First-principles data

Calculations on Hf2TeBr6 (space group P-1) (no spin) with r2SCAN+rVV10 yield a ΔE_f of -1.44 eV atom⁻¹.
Calculations on BaVF6 (space group P-1, No. 2) with r2SCAN+U yield a ΔE_f of -3.56 eV atom⁻¹.
Calculations on CsLiMoO4 (space group Cc, No. 9) with r2SCANh yield a ΔE_f of -2.31 eV atom⁻¹.
With r2SCAN+D4, we obtain for AgCuCl4 (space group P-1, No. 2) a ΔE_f of -0.65 eV atom⁻¹.
With r²SCAN, we obtain for FeNiP (space group Pnma, No. 62) a ΔE_f of -0.34 eV atom⁻¹.
Calculations on LaSc2UO6 (space group Pmc21, No. 26) with r2SCAN+U yield a ΔE_f of -3.75 eV atom⁻¹.
With GGA-PBE, we obtain for La2RhGe2 (space group C2/m, No. 12) a ΔE_f of -0.88 eV atom⁻¹.
Calculations on Li2MnOSe (space group P4/mmm, No. 123) with r2SCAN+rVV10 yield a ΔE_f of -1.57 eV atom⁻¹.
With r²SCAN, we obtain for Ba2AuUO6 (space group I4/m) a ΔE_f of -2.63 eV atom⁻¹.
With r2SCAN+rVV10, we obtain for VNBr2 (space group C2/m, No. 12) a ΔE_f of -1.02 eV atom⁻¹.
Calculations on NaLiBaZnAs2 (space group C2/m, No. 12) (no spin) with GGA-PBE yield a ΔE_f of -0.69 eV atom⁻¹.
Calculations on BaY2Mo2O3N4 (space group I4/mmm, No. 139) with r2SCAN+rVV10 yield a ΔE_f of -1.96 eV atom⁻¹.
With r2SCAN+rVV10, we obtain for NiRuTaTe2 (space group Pnma, No. 62) a ΔE_f of -0.34 eV atom⁻¹.
Calculations on Sr2CuF6 (space group Cmce, No. 64) with GGA-PBE yield a ΔE_f of -3.14 eV atom⁻¹.
With r2SCAN+rVV10, we obtain for RuTcI4Cl2 (space group C2/m, No. 12) a ΔE_f of -0.42 eV atom⁻¹.
With HSE06, we obtain for NaRaSeF (space group P4/nmm) a ΔE_f of -2.44 eV atom⁻¹.